Computed values

Task: estimate the rev-vdW-DF2 result for Cl* on I-precovered, Si-terminated tetragonal WSi2(112) (4.8 I/nm²) (1.24 nm² surface supercell) (remark: this method missed its lab check on clean surfaces; the surface itself rearranges; the layer rearranges into a higher form than its reference, and a lower one may exist).
Answer: ΔE_ads (negative for stable adsorption) -2.84 eV and weakening of adsorption relative to the clean surface (positive if weaker) 0.98 eV

Task: estimate the PBEsol on r2SCAN+rVV10 geometries result for (0001)-oriented wurtzite Zn0.67Mg0.33O between short-circuited iridium-terminated IrAl(001) electrodes (monodomain layer 8 cation planes thick, lower-fraction cation ordered into zigzag chains, abrupt junctions, IrAl (CsCl prototype) strained to be commensurate with the layer) (remark: the same calculation in r2SCAN+rVV10 missed its lab check; the electrode is strained by up to 6.2%; a band edge is near the Fermi level in r2SCAN+rVV10, so carriers may spill into the film; includes any change in the interface's bonding).
Answer: change in electron Schottky barrier height on polarization reversal (P away from minus toward the electrode) -0.73 eV

Task: estimate the HSE06 on r2SCAN geometries result for an O atom (bonded to 3 Ga; 3.08 Å from the defect) at interstitial H (charge +1; as a hydroxyl; nearest metals Ga at 2.4 Å, Ga at 2.4 Å, Ga at 2.6 Å, Zn at 2.7 Å and Zn at 3.1 Å) in amorphous oxide of Ga and Zn in the atomic ratio 5:1 (remark: such values missed their lab check; a learned potential made the glass).
Answer: NQCC C_Q for ¹⁷O 4.48 MHz

Task: estimate the r²SCAN result for a Si dangling bond with threefold C back-bonding near the nitrided SiO2/4H-SiC interfaces on the polar c-plane faces (0.7 Å into the 4H-SiC from interface 1, the Si face, (0001), of 4H-SiC against nitrided SiO2, total charge -1, reaction: Si-H → bare Si + H in a nearby bond) (remark: one path at one site in one model; the climb out of an intermediate well exceeds this barrier; more than one step, with one saddle converged; the same calculation in HSE06 missed its lab check).
Answer: barrier height for the reverse reaction 0.03 eV

Task: estimate the binary-encounter-Bethe (BEB) theory on G0W0 levels//ωB97X-D3(BJ) result for gaseous Se(SiMe3)F (name: fluoro(trimethylsilyl)selenium) (remark: not checked against measurements).
Answer: electron energy at the ionization cross section maximum 72 eV

Task: estimate the LAK on r2SCAN geometries result for a Ga atom (bonded to 4 O at 1.83 to 1.85 Å) in non-crystalline In–Ga–Zn oxide with [In]:[Ga]:[Zn] = 2:3:1 (quenched structure 6, no defects) (remark: such values missed their lab check; a learned potential made the glass).
Answer: ⁷¹Ga NMR quadrupolar coupling parameter C_Q -8.7 MHz

Q: What does r²SCAN give for Si on Al's site next to a vacancy of Al in rhombohedral LaAlO3 (R-3c) (charge -2, C1 symmetry, local vibrational mode: the only one) (remark: may lie within the host's longitudinal optical band)?
A: The proportion of the vibrational mode's kinetic energy localised on the silicon of the defect is 0.14, the modal KE fraction (O neighbour, 1.72 Å from defect Si) is 0.13, the mode kinetic energy fraction on the top contributor of 5 nearby O atoms is 0.10, the fractional contribution of a nearby oxygen atom to the kinetic energy of the mode (2nd highest of 5 such contributions) is 0.09, the fraction of the mode's kinetic energy on a nearby O atom (3rd largest contribution among 5 such atoms) is 0.08 and the normalized kinetic energy distribution (KED) weight of the O atom contributing 4th most to the mode out of 5 nearby is 0.08.

Task: estimate the r2SCAN+rVV10 result for a surface Rh atom (bonded to H and 9 Rh, and to Si of the adsorbate; 0.1 Å above the adsorbate-free surface's top heavy atom; one of 2 alike) beside intact adsorbed SiH2 on bare Rh(111) (coverage 1.01 per nm²) (remark: partly dissociated, with a bond stretched by over 18%; at best metastable, as a reacted form is lower).
Answer: internuclear distance of the rhodium-hydrogen bond 1.63 angstrom, minimum Rh–Rh bond length 2.65 angstrom, length of the longest rhodium–rhodium bond 2.77 angstrom and distance from surface Rh to the bonded Si atom of the adsorbate 2.37 angstrom

Task: estimate the r²SCAN result for an O atom (bonded to 2 In, 1 Ga and 1 Zn; 2.60 Å from the defect) at an O vacancy with one H 2.3 Å away (charge -1; as H on metal; the missing O was bonded to 2 In and 1 Zn; the metals nearest to the vacant site are In at 1.6 Å, In at 1.8 Å, Zn at 2.3 Å, Zn at 2.8 Å and Zn at 3.3 Å) in non-crystalline In–Ga–Zn oxide with [In]:[Ga]:[Zn] = 2:1:2 (remark: such values missed their lab check; a learned potential made the glass; metals trap two of the electrons, and in HSE06 such forms are almost never as stable as charge +1).
Answer: NQCC C_Q for ¹⁷O -2.97 MHz and η_Q 0.68

Task: estimate the BEEF-vdW on rescaled rev-vdW-DF2 geometries result for O in-diffusion at Co/Si-terminated CoSi2(110) (initial state: most stable subsurface site down to 2.15 Å, final state: most stable site 2.15–4.3 Å deep, moving atom: the most weakly adsorbed of 8 O per cell (9.9 nm⁻²), others remain adsorbed) (remark: not checked against measurements; metastable, as a structure with a displaced host atom lies lower).
Answer: overall activation energy (no ZPE) 2.17 eV

Q: What does r²SCAN give for vacancy-mediated migration of Ga in columbium carbide (Fm-3m) (occupying the C lattice site, associated with a missing C atom)?
A: The Bader charge on Ga at the saddle point is -0.16 e, the local magnetic moment on Ga in the transition state is 0 Bohr magnetons, the defect relaxation volume in the saddle-point configuration is 16.1 Å3, the minimum Ga-C distance at the transition state is 2.11 angstrom and the minimum Ga-Nb distance at the transition state is 2.28 angstrom.

Q: What does detailed balance with unit sticking on r2SCAN+rVV10//rev-vdW-DF2 give for Al(CH3CH(CH2)CH3)2(iPr-amd) adsorbed on Al-terminated NiAl(100) (iPr-amd: N,N'-diisopropylacetamidinate) (remark: the same calculation in rev-vdW-DF2 missed its lab check on binding energies)?
A: The log10 of the desorption rate constant in s⁻¹ at 200 °C is -1.6, the log10 of the desorption rate constant in s⁻¹ at 300 °C is 2.6 and the log10 of the desorption rate constant in s⁻¹ at 400 °C is 5.5.